Simulation summary

- gas-phase dissociation CuCl(CNMe)⁻ → Cu(CNMe) + Cl⁻, CNMe: methyl isocyanide: ωB97M-V//ωB97X-D3(BJ) (remark: not checked against measurements) dissociation energy at 0 K 2.16 eV
- rearranged NbF5(CO)⁺ → NbF4(CO)⁺ + F (gas phase): ωB97M-V//ωB97X-D3(BJ) (remark: not checked against measurements) dissociation energy at 0 K 1.23 eV
- gas-phase dissociation GeF4(OMe2)⁺ (in loosely held pieces) → GeF3(OMe2) + F⁺: ωB97M-V//ωB97X-D3(BJ) (remark: not checked against measurements) dissociation energy at 0 K 12.59 eV
- gas-phase dissociation Ge(OH)(dmap)⁺ → Ge(OH) + dmap⁺ (rearranged), dmap: 1-dimethylamino-2-propoxo: ωB97M-V//ωB97X-D3(BJ) (remark: not checked against measurements) dissociation energy at 0 K 1.60 eV